Computed values

| Compound | Theory | Shortest distance to an Rh atom at the transition state of the lowest-barrier hop [Å] | Perpendicular height at the transition state for the most favourable hop, referenced to the clean surface's highest atom [Å] | Bader charge at the saddle point for the most favorable hop [e] | Adatom spin moment magnitude (Hirshfeld) at the lowest-barrier hopping saddle point [Bohr magnetons] |
|---|---|---|---|---|---|
| adsorbed Ag monomer on Rh(111) stretched biaxially by 3% | GGA-PBEsol | 2.61 | 2.15 | 0.10 | 0.00 |